{"formula": "CsLuCdTe3", "sg": "Cmcm", "xc": "HSE", "energy of formation [eV/atom]": -1.2}